DFT results

Crystal & Symmetry & Case & Method & Remark & Result \\
\hline
tetragonal Cs₂HgSnTe₄ & I-42m, no. 121 & (100) surface, t_film = 4.5 Å & SG4 & - & electron affinity 3.35 eV \\
monoclinic PbCdSn₂Se₂S₂ & C2/m, no. 12 & - & PBEsol & doubtful: the gap is so narrow that the bands may be inverted & mean electron mass 0.17 m_e \\
tetragonal CaZnGe₂N₄ & I-4, no. 82 & - & PBEsol & - & mean electronic relative permittivity 6.119; long-wavelength refractive index (mean over directions) 2.474 \\
orthorhombic ordered Rh₇Si₀.₅Ge₀.₅ & Fmm2, no. 42 & - & PBEsol & - & energy of formation -0.13 eV/atom \\
YMoO3 & Pnma & (100) surface, 11.8 Å film & HSE06 & not the ground state & mean distance to the nearest neighbour 2.086 Å; distance between the film's outermost nuclei 10.35 Å; shortest distance between two atoms 1.979 Å \\
cubic PtGaGe & F-43m, no. 216 & (110) surface, t_film = 8.4 Å & HSE06 & doubtful & density of states within about 0.2 eV of the Fermi level 0.434 states/eV per atom \\
cubic BaSrPt & F-43m, no. 216 & Au at the Pt position, substitution level 1/8 & r²SCAN+rVV10 & doubtful & substitution energy 0.51 eV \\
tetragonal Hf₂Al & I4/mcm, no. 140 & (100) surface, t_film = 13.5 Å & r²SCAN+rVV10+SOC & - & density of states within about 0.2 eV of the Fermi level 0.831 states/eV per atom \\